HSE06-D3(BJ)//r²SCAN+rVV10 with a CCSD(T) cluster correction gives the etch step (*O)3Si(CH3) + HF(g) + H2O(g) → (*O)2SiF(CH3) + *OH + H2O(g) (HF breaking the Si-O back bond, with H2O as the proton's relay) on α-cristobalite SiO2(101) slab terminated by 4.9 single Si–OH groups per nm² of surface (1.63 nm² cell) (remark: r2SCAN+rVV10 missed its lab check on barriers) an activation barrier (from the adsorbed state) of 1.61 eV, a transition-state energy (relative to the separated reactants) of 0.42 eV and a reverse barrier (from an intermediate) of 0.11 eV.